HSE06 gives indium-site barium (BaIn) in ZnInGaO4 (space group R3m) (atoms exchanged with reservoirs of the pure elements) (remark: not checked against measurements) a defect formation energy of the +1 charge state for E_F at the valence band edge of 0.67 eV.
HISS predicts that an O vacancy with extra NH, near the a-Al2O3/a-InGaZnO4 interface (0.4 Å into the a-Al2O3 from interface 2) (remark: one site in one model; shallow levels aren't counted; the passivant doesn't stay bonded at the defect; includes a wider rearrangement of the stack; a more oxidized form may be more stable; a charge that is stable in HSE06 wasn't tried in r2SCAN) has a preferred charge state for a Fermi level at the valence band top of amorphous InGaZnO4 of 6 e.
harmonic transition-state theory on r2SCAN+rVV10//rev-vdW-DF2 gives the surface reaction SiH2Cl2* → SiH2Cl* + Cl* on the (110) face of CsCl-type RuSi with mixed Ru–Si termination and 2.1 preadsorbed C(CH2)3 per nm² (0.97 nm² cell, tmm: trimethylenemethane) (remark: the same calculation in rev-vdW-DF2 missed its lab check on clean surfaces' barriers; the surface itself rearranges; the layer rearranges into a higher form than its reference, and a lower one may exist; an adsorbed state may be short-lived; it may split as it lands; the barrier may be far too high, as the path may not begin at the reactant's lowest pose) a log10 of the rate constant of the forward reaction in s⁻¹ at 200 °C of 5.9, a log10 of the rate constant of the forward reaction in s⁻¹ at 300 °C of 7.1 and a log10 of the rate constant of the forward reaction in s⁻¹ at 400 °C of 7.9.
PBEsol on r2SCAN geometries gives a single interstitial La atom in a-ZrO2 (charge state q = +3, arithmetic mean over cells) (remark: not checked against measurements; a learned potential made the glass; a lower path may be missing) a barrier for 10 Å migration out of its deepest site of 5.59 eV.